Calculated properties

Formula	Symmetry	Method	Bulk elastic modulus [GPa]	measured
K5AlO4	Pbca	DFT (r2SCAN)	35	-
BeCdAs4	No. 22	r2SCAN+rVV10	56	-
AlTiO3	C2	r2SCAN+U	223	-
titanium(III) oxide	No. 70	r2SCAN+U	150	Ti2O3 (R-3c): bulk modulus = 207.6 GPa (adiabatic)